Formula & Symmetry & Functional & Remark & E_mix (ref. Mn2V2O7 and Mn2P2O7, both C2/m) [meV per atom] \\
\hline
VMn2PO7 & No. 8 & PBE0 & doubtful: it includes the strain energy of another functional's geometry & -7.983 \\